Formula & Symmetry & System & Method & Remark & Result \\
\hline
bare InP(110) & - & Cl atom (bonded to In of the surface) of reacted SiH2Cl2 (split into ClH2Si (on P) and Cl (on In)), coverage 0.68 per nm² & r²SCAN ΔSCF on r²SCAN+rVV10 geometries & its lab check passed, but had no case like this; other products may be lower & core-level Cl 2p3/2 binding energy (from the vacuum level of the adsorbate-free surface, calibrated to one measured line) 202.58 eV \\
H_i at the Si$_{3}$N$_{4}$/Al$_{0.25}$Ga$_{0.75}$N interface for both polarities of Al$_{0.25}$Ga$_{0.75}$N & - & 0.1 Å into the amorphous Si3N4 from interface 2, the N face, (000-1), of Al0.25Ga0.75N against Si3N4, bonded to 1 N at charge +1, bonded to 1 Si at charge -1, Fermi level at the VBM of Al0.25Ga0.75N, against H2 molecules & HSE & one site in one model; not checked against measurements & formation energy (charge +1) -3.59 eV \\
(101)-oriented alpha-cristobalite SiO$_{2}$ with a silanol number of 4.9 OH/nm2 (all single silanols) & - & reaction O-AlMe2* + MeNH2 → O-AlMe(NHMe)* + CH4 (co-reactant's ligand exchange; following O-H* + AlMe3 → O-AlMe2* + CH4; the grafted Al is bonded to one O and one OH of the surface), in-plane supercell area of 1.63 nm² & HSE06-D3(BJ)//r²SCAN+rVV10 with a ωB97M-V cluster correction & r2SCAN+rVV10 missed its lab check on barriers & activation barrier (from the adsorbed state) 1.08 eV; transition-state energy (relative to the separated reactants) -0.06 eV; reverse barrier (from the adsorbed products) 0.47 eV \\
decomposition of surface-bound CH$_{3}$CH(CH$_{3}$)OH to surface-bound CH$_{3}$C(CH$_{3}$)OH and H on Ru(0001) with 5.9 coadsorbed Cl atoms per nm² & - & in-plane cell area 1.02 nm² & rev-vdW-DF2 & this method missed its lab check on clean surfaces' barriers; the barrier may be too high, as the path starts above the reactants' lowest state; the barrier may be too low, as DFT didn't follow the whole path & activation barrier from the adsorbed reactant 1.46 eV; energy of the transition state relative to the gas-phase reactant 0.49 eV \\
Hf on Mo's site near the interface of amorphous HfO2 on monolayer MoS2 & - & 3.0 Å into the monolayer MoS2 from interface 2, at a site bonded to 6 S & HSE06+D3(BJ) & one site in one model; a broken-symmetry spin state & transition level above valence band of amorphous HfO2 (0/-1) 1.59 eV; transition level below conduction band of amorphous HfO2 (0/-1) 3.96 eV \\
the reaction SiH3N(CH3)2* → N(CH3)2* + SiH3* on Co/Si-terminated CoSi(100) precovered with 3.4 CO per nm² & - & 1.17 nm² cell & harmonic transition-state theory on RPBE//rev-vdW-DF2 & only an estimate, as no saddle converged; may be too fast, as any rise to the separated fragments isn't counted & log10 of the reaction probability per collision from the gas (300 °C, if the layer doesn't block it) -8.0 \\
InGaZnO$_{4}$ (amorphous) & - & O atom (bonded to 4 Zn; 2.85 Å from the defect) at an O vacancy with one H 2.2 Å away (charge -1; as H on metal; the missing O was bonded to 1 Ga and 2 Zn; the metals nearest to the vacant site are Zn at 1.6 Å, Ga at 1.7 Å, Zn at 1.7 Å, Zn at 2.7 Å and Zn at 3.3 Å) & r²SCAN & such values missed their lab check; a learned potential made the glass; it may ionize in a larger cell; metals trap two of the electrons, and in HSE06 such forms are almost never as stable as charge +1 & quadrupole coupling C_Q of ¹⁷O -1.41 MHz; field-gradient asymmetry η 0.67 \\
a bilayer of PtSSe (Se-Pt-S from the bottom) on H-MoTe2 in AbA CbA stacking & - & sites lettered from the bottom, anions in capitals, strained to a common lattice & rev-vdW-DF2 & not checked against measurements & electrostatic potential step (vacuum above minus below) -887.0 mV; interlayer shear mode of rigid layers 13.1 cm-1; interlayer breathing mode of rigid layers 22.0 cm-1 \\
aqueous conversion of [Y(H3SiO4)(OH)(H2O)6]⁺ (square antiprismatic, singlet, ligand bound by 1 O, protonated at O ×3) to [Y(H3SiO4)(OH)(H2O)5]⁺ (capped trigonal prismatic, singlet, ligand bound by 1 O, protonated at O ×3) & - & balanced by liquid water; ligand, in any protonation state: silicate & PBE0-D3(BJ)/SMD//B3LYP-D4 with no outer waters & not checked against measurements & standard Gibbs energy change at 25 °C -4.0 kJ/mol \\
Ga$_{7}$AlAs$_{8}$ & F$\bar{4}$3m, no. 216 & Li$_\text{Al}$, ordered structure, atoms exchanged with the bulk elements & rev-vdW-DF2 with HSE06 band edges & not checked against measurements & formation energy with Fermi level in mid gap 0.92 eV; most stable charge with Fermi level in mid gap -2 e \\
TS2 for Si–N bond cleavage in SiF$_{3}$–NHSiH$_{3}$ (silicon nitride cluster model) by HF$_{2}$⁻ in water & - & 2 further explicit waters, etchant at 1 mol/L, associative path; at this point: H transfer & B3LYP-D4/C-PCM & - & Si-N distance (bond to the leaving group) 1.790 Å; magnitude of the imaginary frequency 344 cm-1 \\
carbon (C) & Fd$\bar{3}$m, no. 227 & Li$_\text{C}$, N↑ − N↓ equivalent to 1 μB at q = -2 and 0 μB at q = -3 & HISS & an unsure charge correction; this method missed its lab check & transition level above valence band (-2/-3) 4.70 eV; transition level below conduction band (-2/-3) 1.32 eV \\